DFT results

Compound & Space group & Case & Theory & Remark & Result \\
\hline
Rb$_4$K$_2$Fe$_2$O$_5$ & Cm & Ni substituting for Fe ($\mathrm{Ni_{Fe}}$) (site 1 of 2), 1 in 4 & r2SCAN+rVV10 & - & net spin moment of the cell 2 μB; largest spin moment on one atom 3.238 μB \\
Ca$_2$PdCuP$_2$ & P-6m2 & Zr substituting for Ca ($\mathrm{Zr_{Ca}}$), 1 in 18 & HSE06 & doubtful & density of states within about 0.4 eV of the Fermi level 0.189 states/eV per atom \\
AuSb & Fm-3m & (110) face, 8.0 Å film & r2SCAN & doubtful & density of states within about 0.2 eV of the Fermi level 0.504 states/eV per atom \\
Mo$_4$Cr$_3$ & Cmmm & Pb substituting for Mo ($\mathrm{Pb_{Mo}}$) (14-fold site), 1 in 16 & vdW-DF-cx & doubtful: it includes the strain energy of another functional's geometry & substitution energy 2.03 eV \\